Simulation summary

We ran HSE on Pb3 S2 Sn3 Te4 (space group Pm) (+0.5% uniaxial strain along [100]) and found that its distance from tin to the furthest atom in its first coordination sphere is 3.544 Å.
We ran GGA-PBEsol on S2 Se2 Sn7 Te3 (space group C2/m) (-3% uniaxial strain along [100]) and found that its distance from tin to the furthest atom in its first coordination sphere is 3.153 Å and its mean transverse normal strain is 0.562 %.